HSE gives Cs3Au(CN)2 (P-3m1) a calculated band gap of 3.75 eV.
r²SCAN predicts that La2Al3GeH2 (P1) has a density of 4.89 g/cm^3, a signed distance to the hull of all other phases (positive above) of 31 meV per atom, a crystal binding energy relative to isolated atoms of 3.98 eV/atom and a density of states at the Fermi level of 0.37 per eV per atom.
r²SCAN gives Na5FeO3 (Ama2) a density of 2.68 g/cm^3, a signed distance to the hull of all other phases (positive above) of 60 meV per atom and a crystal binding energy relative to isolated atoms of 3.34 eV/atom.
Measurements on MnSO4 (α, Cmcm) find a density of 3.47 g/cm³ (X-ray density, from lattice constants). GGA-PBE predicts that MnSO4 (manganese sulfate) (Cc) has a density of 2.28 g/cm^3, a signed distance to the hull of all other phases (positive above) of 7 meV per atom and a crystal binding energy relative to isolated atoms of 4.64 eV/atom.
r2SCAN+rVV10 predicts that BC2N (Pm) has a magnetic moment per atom of 0.00 Bohr magnetons per atom.
GGA-PBE predicts that BaLu2F8 (I-42m) has a calculated band gap of 5.05 eV.
r2SCAN+rVV10 predicts that Li3BN2 (lithium boron nitride) (C2/m) has a signed distance to the hull of all other phases (positive above) of 31 meV per atom and a crystal binding energy relative to isolated atoms of 4.41 eV/atom.
PBE+D3 gives P2O2F4 (P21) a density of 2.15 g/cm^3.